DFT results

1. Zn3Mo (111) (Pm-3m), 11.0 Å film: rev-vdW-DF2 (remark: doubtful: it includes the strain energy of another functional's geometry) surface energy γ 1.98 J/m²
2. Zn2MgP2, thin (11-20)-oriented layer, about 8 Å thick (on the ordered crystal's own axes), with Cd for the outermost Zn: PBEsol electron affinity (EA) 4.07 eV